Calculated properties

Crystal  Space group  System  Functional  Remark  Result
orthorhombic calcium metatantalate  -  -  r2SCAN  -  thermal pressure coefficient along the a axis at 300 K 2.5 MPa/K; b-axis thermal pressure coefficient at 300 K 4.1 MPa/K; thermal pressure coefficient along the c axis at 300 K 3.3 MPa/K
Ba2Cu2Te2S  C2/m  -  r²SCAN+rVV10  -  average on-site harmonic force constant for barium 67 N/m; average on-site harmonic force constant for copper 37 N/m; average on-site harmonic force constant for tellurium 83 N/m; average on-site harmonic force constant for sulfur 98 N/m
BaAl2Te4  P4/nbm  at 600 K  r²SCAN+rVV10  -  κ_lat 1.0 W/(m K); isotopically pure lattice thermal conductivity 1.0 W/(m K); lattice thermal conductivity at a grain size of 100 nm 0.82 W/(m K); phonon thermal diffusivity 0.88 mm²/s; heat capacity at constant volume (Cv) 1.16 MJ/(m³ K); Cv-weighted anharmonic phonon linewidth as % of frequency 2.6
ScCoSi  Pnma  -  r2SCAN  -  √⟨u_a²⟩ of Si at 298 K 0.066 Å; rms displacement of Si along the b axis at 298 K 0.061 Å; square root of the c-axis mean-square displacement (MSD) of Si at 298 K 0.075 Å
ErBe13  Fm-3c  -  r2SCAN  -  EPC constant λ 0.32; Σλ_ν/λ for the three lowest phonon branches (ν = 1–3) 5 %; SC transition temperature with 4f magnetism ignored 0.00 K; anisotropic superconducting Tc neglecting 4f magnetic moments 0.00 K; electronic heat capacity coefficient renormalised by electron-phonon coupling 7.4 mJ/(K² mol of formula units); spin-summed Fermi-level DOS 0.17 per eV per atom
LaNiSi  I41md  -  r2SCAN  -  average on-site harmonic force constant for lanthanum 87 N/m; average on-site harmonic force constant for nickel 81 N/m; average on-site harmonic force constant for silicon 110 N/m
copper indium telluride (CuInTe2)  Pmn21  at 300 K  r²SCAN+rVV10  -  median mean free path of heat carriers 110 nm; median vg of heat-carrying phonons 1.7 km/s; median phonon scattering time for heat-carrying modes 65 ps
BeTe  F-43m  electrons  PBEsol on HSE06 bands  The power factor isn't converged with the carriers' mesh of wavevectors  DOS effective mass including valley degeneracy at 300 K 0.99 m₀; effective DOS at 300 K 2.5 ×10¹⁹ per cm³; modelled thermopower at 300 K for a carrier density of 1 × 10¹⁸ cm⁻³ -440 μV K⁻¹; modeled maximum power factor at 300 K 42 μW/(cm K²); ε_inf 6.70; static relative permittivity 7.9